Calculated properties

crystal & space group & system & functional & result \\
\hline
Cl3 Hg1 Na1 & No. 62 & Hᵢ center & the study of a defect in DD-RSH-CAM (on r2SCAN+rVV10's structures) & defect acceptor level above the VBM (DD-RSH-CAM) 3.96 eV; DD-RSH-CAM depth of the defect's deepest level from the nearer band edge 1.81 eV; depth of the hydrogen interstitial donor level below the conduction band edge, from DD-RSH-CAM 1.81 eV \\
Ag2 In2 S3 Te1 & No. 5 & Vac_S center & the study of a defect in DD-RSH-CAM (with r2SCAN+rVV10's lattice and size correction) & defect acceptor level above the VBM (DD-RSH-CAM) 1.60 eV; ΔE between deepest V_anion level and nearest band edge (DD-RSH-CAM) 0.40 eV; DD-RSH-CAM donor transition level below the conduction band minimum 1.37 eV \\
α-Se₄N₄ & - & Hᵢ center & the study of a defect in DD-RSH-CAM (with r2SCAN+rVV10's lattice and size correction) & defect acceptor level above the VBM (DD-RSH-CAM) 3.28 eV; DD-RSH-CAM depth of the defect's deepest level from the nearer band edge 1.56 eV; depth of the hydrogen interstitial donor level below the conduction band edge, from DD-RSH-CAM 1.56 eV; H⁺ interstitial formation energy for EF at the top of the valence band (DD-RSH-CAM, chemical potential set by H₂ gas) -1.76 eV \\
LiTeO2Br & P21/m & interstitial H & the study of a defect in DD-RSH-CAM (on r2SCAN+rVV10's structures) & defect acceptor level above the VBM (DD-RSH-CAM) 2.77 eV; DD-RSH-CAM depth of the defect's deepest level from the nearer band edge 1.52 eV; depth of the hydrogen interstitial donor level below the conduction band edge, from DD-RSH-CAM 1.52 eV \\
Ag2 Au3 O10 Sc5 & No. 12 & N_O center & the study of a defect in DD-RSH-CAM (with r2SCAN's lattice and size correction) & defect acceptor level above the VBM (DD-RSH-CAM) 1.10 eV; DD-RSH-CAM depth of the defect's deepest level from the nearer band edge 1.10 eV \\